At the rev-vdW-DF2 level, the loss of one H atom from adsorbed Ti(NH)F3 to the N/Ti-terminated TiN(100) surface, leaving TiNF3* and H* shows a N-H separation at the saddle point for the dissociating bond of 1.40 Å, a magnitude of the imaginary frequency at the transition state in the rigid-slab approximation of 1454 1/cm, a Q_ads^TS (Bader, net) of -1.06 e and a zero-point energy contribution to the forward activation barrier of -0.10 eV.
According to rev-vdW-DF2, the reaction N2H4* → NH2NH* + H* on N-terminated ε-TaN(10-11) has a N-H separation at the saddle point for the dissociating bond of 1.31 Å, a magnitude of the imaginary frequency at the transition state in the rigid-slab approximation of 1218 1/cm, a Q_ads^TS (Bader, net) of -0.34 e and a zero-point energy contribution to the forward activation barrier of -0.18 eV.